Calculations on a surface Ta atom (bonded to 5 N, and to O of the adsorbate; 0.6 Å below the adsorbate-free surface's top heavy atom) beside intact adsorbed SiMe3(OMe) on TaN(100) (cubic, clean, distorted) (coverage 0.65 × 10¹⁴ cm⁻²) with r²SCAN+rVV10 (remark: the thin slab distorts; the surface is metastable, as it has a lower form; at best metastable, as a reacted form is lower) yield a shortest Ta-N bond distance of 2.17 angstrom, a largest bonded Ta–N distance of 2.28 angstrom and a substrate–adsorbate bond distance d(Ta–O) of 2.32 angstrom.